DFT results

ωB97X-D3(BJ) predicts that gaseous ZrH3Cl (name: chlorotrihydridozirconium) has a Zr-H distance (center to ligand) of 1.841 Å, a Zr-Cl distance of 2.314 Å, a Cl-Zr-H angle of 109 degrees and a H-Zr-H angle of 110 degrees.